Simulation summary

## HfMo5 (Cmmm, orthorhombic), constrained to the VMo5 lattice
DFT (LDA) results
density of states within about 0.2 eV of the Fermi energy: 0.460 states/eV per atom

## Ga5N3P2 (R3m, rhombohedral), +3% equibiaxial strain in (0001), other strain components zero
BLYP results
density of states within about 0.2 eV of the Fermi energy: 0.047 states/eV per atom